Simulation summary

clean Ti(0001), etch step NF3(g) → 3 F (each on 3 Ti) + N (on 3 Ti) (NF3 breaking its N-F bond), 1.19 nm² slab cell | RPBE//r²SCAN+rVV10 (remark: not checked against measurements; its electronic state is in doubt; r2SCAN+rVV10's magnetism here may be an artefact) | activation barrier (from the adsorbed state): 0.00 eV | transition-state energy (relative to the separated reactants): 0.14 eV | reverse barrier: 15.75 eV | overall barrier (largest rise from any state to a later one): 0.14 eV
orthorhombic Ni5Ga3 [Cmmm, No. 65], with b the longer of the a and b axes | DFT (PBEsol) (remark: not checked against measurements) | squared Drude plasma energy (along a): 19.7 eV² | squared Drude plasma energy (along b): 13.8 eV² | squared Drude plasma energy (along c): 15.4 eV²
gaseous GaMe(iBu), name: isobutyl(methyl)gallium | ωB97X-D3(BJ) | zero-point energy: 4.260 eV
regular Si-N bond near the interface of nitrided SiO2 on 4H-SiC(11-20), 0.8 Å into the 4H-SiC from interface 1, total charge 0, reaction: among the atoms of Si-N + H2O, a step that breaks Si-O and O-H and forms Si-O, Si-O and N-H | HISS (remark: one path at one site in one model; not checked against measurements) | reaction energy (final less initial state): 0.55 eV
Sc-substituted ZnO (P63mc, Zn-site dopant fraction 2.78%, dopant concentration 1.2×10²¹ cm⁻³), without spin-orbit coupling, periodic arrangement of neutral dopant atoms, undoped bulk r2SCAN cell dimensions | HSE06 on r²SCAN geometries (remark: not checked against measurements) | band velocity relative to the undoped band's (corrected for the array's band folding, at the Fermi surface): 1.01 | spectral weight kept by the unfolded band (at the Fermi surface): 99 % | share of the band on Sc (at the Fermi surface): 1.0 % | share of the band on the replaced atom before doping (at the Fermi surface): 1.3 %
TiN(111), with a full layer of O in the places of the next N, and H on one O in three, surface Ti atom (bonded to 2 O and 3 N, and to N of the adsorbate; 1.0 Å below the adsorbate-free surface's top heavy atom; one of 2 alike) beside adsorbed atomic N, coverage 1.08 per nm² | r²SCAN on r²SCAN+rVV10 geometries (remark: an idealized termination; a bond of the surface opens) | Bader charge of Ti (ground state): 2.02 e | Bader charge of Ti (with the core hole, counting its charge): 1.65 e
Hf0.5Zr0.5O2 + 6.25 at.% Gd (cation basis), orthorhombic Pbca, antipolar, with 1.56% of O sites empty to balance the dopant charge, Hf15Zr15Gd2O63 SQS supercell, one configuration, matched to the polar phase's (111) plane at -1% biaxial strain, own lowest-energy orientation | r²SCAN+rVV10 | volume per cation site: 33.36 Å³ | mean in-plane stress (positive if tensile): -3.7 GPa
gaseous Co(O2CH)2, name: bis(formato)cobalt | ωB97M-V//ωB97X-D3(BJ) | change in the cation's energy on relaxing from the neutral's geometry: -0.84 eV | change in the anion's energy on relaxing from the neutral's geometry (the anion is rearranged): -0.77 eV
6-atom Cu nucleus on F-covered α-Al2O3(0001) with an areal density of 15.3 bridging F atoms per nm², unreacted adsorbed state | DFT (PBEsol) (remark: the same calculation in r2SCAN+rVV10 missed its lab check) | energy of the heaped or upright form less the flat-lying form: -0.05 eV
surface reaction BF(ads) → B(ads) + F(ads) on Mo(111) | harmonic transition-state theory on rev-vdW-DF2 (remark: this method missed its lab check on barriers) | log10 of the forward rate constant in s⁻¹ (200 °C): 5.1 | log10 of the forward rate constant in s⁻¹ (300 °C): 6.3 | log10 of the forward rate constant in s⁻¹ (400 °C): 7.2 | log10 of the backward rate constant in s⁻¹ (300 °C, per site at unit coverages): 5.2
InGaZnO4 in the amorphous state, Ga atom (bonded to 5 O; to 4 O without the defect; 3.28 Å from the defect) at an O vacancy (charge +2; the missing O was bonded to 2 Ga and 1 Zn; nearest metals Zn at 1.6 Å, Ga at 2.3 Å, Ga at 2.3 Å, Ga at 2.6 Å and Ga at 3.2 Å) | r2SCAN meta-GGA (remark: such values missed their lab check; a learned potential made the glass) | quadrupole coupling C_Q of ⁷¹Ga: -11.9 MHz | field-gradient asymmetry η: 0.79
Y-doped wurtzite GaN with Y on 8.33% of cation sites, (0001) film, +3% epitaxial strain, one Ga44Y4N48 SQS supercell, single-domain state | r2SCAN meta-GGA (remark: the same calculation in r2SCAN+rVV10 missed its lab check) | piezoelectric constant d33,f of a clamped film (along its normal): 5.12 pm/V
gas-phase dissociative ionization e⁻ + SiF2(OMe) → SiF(OMe)⁺ + F + 2 e⁻ | CCSD(T)//ωB97X-D3(BJ) (remark: not checked against measurements) | thermochemical threshold energy at 0 K: 14.02 eV
hydroxylated m-ZrO2(-111) with 4.5 bridging OH/nm², butylphosphonic acid adsorbed, 1.33 nm² surface unit cell, gas-phase pressure of 10 Pa | transition-state theory on ωB97M-V//r²SCAN+rVV10 (remark: not checked against measurements; includes a rearrangement of the surface) | log10 of the equilibrium fractional coverage by the intact molecule, ignoring reactions (250 °C): 0.0
a-InGaZnO (In:Ga:Zn = 5:1:6), H atom (of a hydroxyl; nearest O at 0.991 and 1.71 Å; its O has Zn at 1.94 Å (which has 4 O), Zn at 2.22 Å (5 O), In at 2.26 Å (6 O)) at interstitial H (charge +1; as a hydroxyl; nearest metals Zn at 2.2 Å, Zn at 2.3 Å, Zn at 2.4 Å, In at 2.8 Å and In at 2.9 Å) | LAK on r²SCAN geometries (remark: such values missed their lab check, which had only other elements; a learned potential made the glass) | quadrupole coupling C_Q of ²H: 0.209 MHz | field-gradient asymmetry η: 0.07
interstitial B at the Σ7 (321)[-111] symmetric tilt grain boundary in CsCl-type RuAl, solute concentration per unit boundary area: 1.0 nm⁻² | LAK + Landauer transport (remark: the same calculation in r2SCAN missed its lab check on pure metals' clean boundaries; may not be converged) | specific resistance added to the clean boundary's: 0.020 fΩ m² | specific resistance: 1.20 fΩ m² | mean electron reflection probability: 62.1 % | Landauer conductance per area: 0.5174 ×10¹⁵ S/m²
Pca2₁ HfO2 with 9.38% Ce on the cation sites, stress-free, one SQS (Hf29Ce3O64), homogeneous switching, polar layers become spacers and spacers become polar | r²SCAN+rVV10 (remark: another path to the same state is lower) | volume per cation site (at the transition state): 35.90 Å³ | calculated band gap (at the transition state): 2.44 eV
monoclinic hafnium dioxide [P21/c, No. 14], Fe in an interstitial position (Fe_i), charge +2, spin 2, about Ci symmetry, nucleus: Hf with 7 O at 2.04 to 2.22 Å, 2.99 Å from the atom with the most spin, mean of 2 alike | HSE06 hybrid DFT (remark: hardly checked against measurements for such a metal; the isotropic part lacks core polarization) | principal ¹⁷⁷Hf hyperfine value (smallest in size): 0.64 MHz | principal ¹⁷⁷Hf hyperfine value (middle in size): 0.76 MHz | principal ¹⁷⁷Hf hyperfine value (largest in size): 0.92 MHz
In-Ga-O in the amorphous phase (In:Ga at. ratio 1:5), O atom (bonded to 2 In and 2 Ga; 3.51 Å from the defect) at an O vacancy holding one H (charge +1; as H on metal; the missing O was bonded to 3 Ga; nearest metals Ga at 1.9 Å, Ga at 2.1 Å, Ga at 2.3 Å, In at 3.0 Å and Ga at 3.4 Å) | LAK on r²SCAN geometries (remark: such values missed their lab check; a learned potential made the glass) | quadrupole coupling C_Q of ¹⁷O: 1.75 MHz
reaction Cu(Me-amd)* + H* → Cu* + HMe-amd* on Al-terminated θ-CuAl2(001), HMe-amd: N,N'-dimethylacetamidine, Me-amd: N,N'-dimethylacetamidinate | harmonic transition-state theory on r²SCAN+rVV10//rev-vdW-DF2 (remark: the same calculation in rev-vdW-DF2 missed its lab check on barriers; the surface itself rearranges; only an estimate, as no saddle converged) | log10 of the forward rate constant in s⁻¹ (200 °C, per site at unit coverages): 1.9 | log10 of the forward rate constant in s⁻¹ (300 °C, per site at unit coverages): 3.6 | log10 of the forward rate constant in s⁻¹ (400 °C, per site at unit coverages): 4.9 | log10 of the backward rate constant in s⁻¹ (300 °C, per site at unit coverages): 3.3
a-InGaZnO (In:Ga:Zn = 1:3:2), O atom (bonded to 2 Ga and 1 Zn; 2.71 Å from the defect) at an O vacancy holding two H (charge 0; as two H on metals; the missing O was bonded to 1 Ga and 3 Zn; nearest metals Ga at 1.8 Å, Zn at 2.0 Å, Zn at 2.2 Å, Zn at 2.2 Å and Ga at 3.0 Å) | r2SCAN meta-GGA (remark: such values missed their lab check; a learned potential made the glass) | quadrupole coupling C_Q of ¹⁷O: 4.66 MHz | field-gradient asymmetry η: 0.34
the reaction BH2F* → BH2* + F* on Rh(111) | harmonic transition-state theory on optB88-vdW//rev-vdW-DF2 (remark: the same calculation in rev-vdW-DF2 missed its lab check on barriers; the path may rise further; only an estimate, as no saddle converged) | log10 of the forward rate constant in s⁻¹ (200 °C): 12.2 | log10 of the forward rate constant in s⁻¹ (300 °C): 12.2 | log10 of the forward rate constant in s⁻¹ (400 °C): 12.2 | log10 of the backward rate constant in s⁻¹ (300 °C, per site at unit coverages): 10.2 | log10 of the reaction probability per collision from the gas (300 °C): -0.4
gas-phase ion-pair formation e⁻ + Sc(OMe)3 → Sc(OMe)2⁺ + OCH3⁻ + e⁻ | PBE0-D3(BJ)//ωB97X-D3(BJ) (remark: not checked against measurements) | thermochemical threshold energy at 0 K: 8.98 eV
Si(111), with one H on each top Si atom, etch step (*Si)3Si(OH) + H2O(g) + H2O(g) → (*Si)2Si(OH)2 + *SiH + H2O(g) (H2O breaking the Si-Si back bond, with a second H2O as the proton's relay), 1.15 nm² cell | transition-state theory on RPBE//r²SCAN+rVV10 (remark: r2SCAN+rVV10 missed its lab check on barriers) | log10 of the rate constant of crossing the barrier in s⁻¹ (from the adsorbed state, 25 °C): -36.7 | log10 of the rate constant of crossing the barrier in s⁻¹ (from the adsorbed state, 250 °C): -16.5
amorphous silicon oxycarbide with 9% C and no H (modelled as Si42C10O64), one N2 molecule, at one cell's bottleneck, in a ring of 7 Si and 7 O atoms, centred 2.31 Å from the nearest atom of the undisturbed glass, closest contact N to O 2.52 Å | rev-vdW-DF2 on r²SCAN+rVV10 geometries (remark: not checked against measurements; the glass is a bond-switching model; for the intact gas, which may also react with the glass) | barrier to permeation (highest point of the easiest path through the glass, relative to the free gas): 0.90 eV | barrier to diffusion (highest point of the easiest path through the glass, relative to the lowest site): 1.19 eV
single gas-phase pair of neutral Mg and Te atoms, lowest unrestricted SCF solution located | scalar-relativistic r²SCAN | expectation value of S² (1.2 Å apart): 0.00 | expectation value of S² (1.3 Å apart): 0.00 | expectation value of S² (1.4 Å apart): 0.00 | expectation value of S² (1.5 Å apart): 0.00 | expectation value of S² (1.6 Å apart): 0.00 | expectation value of S² (1.8 Å apart): 0.00
α-cristobalite SiO2(101) with 4.9 single silanols per nm², band of the bend of OH bonded to Si (mixed with the Si-O stretch of OH bonded to Si; the lower in wavenumber of 2 such; 3 modes per cell) at the reacting site before the step O-H* + Si(nPr)Cl3 → O-SiCl3* + C3H8, 1.6 nm² cell | r²SCAN+rVV10 (remark: not checked against measurements) | infrared intensity (per cell, field normal to the surface): 230 km/mol
antiparallel BL PtSe2 in the AbC AcB → AbC BaC sliding transition, P = 8 GPa along the layer normal, ABC notation starting at the bottom, uppercase for anion sites | HSE06-D3(BJ) on r²SCAN+rVV10 geometries (remark: not checked against measurements) | change in the electrostatic potential step (vacuum above minus below): -344.7 mV | switchable 2D polarization (half the magnitude of the change in the vertical dipole per area): 1.526 pC/m
h-boron nitride [P63/mmc, No. 194], substitutional Si on the N site (Si_N) | r²SCAN+rVV10 | distance from the Si atom to its nearest neighbour, N (charge +3): 1.90 Å | displacement of the Si atom from the lattice site (charge +3): 1.12 Å | distance from the Si atom to its nearest neighbour, B (charge +1): 1.90 Å | displacement of the Si atom from the lattice site (charge +1): 1.30 Å | distance from the Si atom to its nearest neighbour, B (charge 0): 1.89 Å | displacement of the Si atom from the lattice site (charge 0): 1.16 Å
rutile TiO2 [P42/mnm], interstitial K | DD-RSH-CAM | distance from the K atom to its nearest neighbour, O (charge +1): 2.28 Å | distance from the K atom to its nearest neighbour, O (charge 0): 2.28 Å
orthorhombic SrPdIn4 [Cmcm, No. 63], r²SCAN geometry, a < c < b setting | PBEsol + Boltzmann transport with a constant relaxation time (remark: the same calculation in r2SCAN missed its lab check on Hall coefficients for a constant mean free path; a component's sign depends on the scattering that is assumed) | ordinary weak-field Hall coefficient at 295 K (negative if electron-like) (field along a): 0.213 ×10⁻¹⁰ m³/C | ordinary weak-field Hall coefficient at 295 K (negative if electron-like) (field along b): 0.428 ×10⁻¹⁰ m³/C | ordinary weak-field Hall coefficient at 295 K (negative if electron-like) (field along c): 3.12 ×10⁻¹⁰ m³/C | ordinary weak-field Hall coefficient at 295 K (negative if electron-like) (averaged over directions): 1.25 ×10⁻¹⁰ m³/C
a 5-atom Pt cluster on Al(111), unreacted with the surface | r²SCAN+rVV10 (remark: this method missed its lab check; a larger cell may hold a lower, longer shape; rests on an intact structure that is metastable against reacting with the surface) | energy of the heaped or upright form less the flat-lying form: 1.60 eV